DFT results

Formula; Symmetry; Theory; Formation enthalpy [eV per atom]
Al2In2PSb3; No. 156; DFT-PBEsol; -0.1
Al2CN2O2; No. 194; DFT-PBEsol; -1.6